{"compound": "one helium atom introduced into the amorphous Ta4N5 structure", "system": "in one cell, at the highest saddle of the easiest endless path, with nearby atoms N 1.88, N 1.88, N 1.90, Ta 1.98, Ta 2.44, Ta 2.48 Å away", "method": "DFT-r2SCAN", "remark": "a learned potential made the glass", "AIM charge of He [e]": -0.08, "estimated partial volume per He atom [Å³]": 6.0, "Δr_max over all host atoms (found for N) [Å]": 0.26}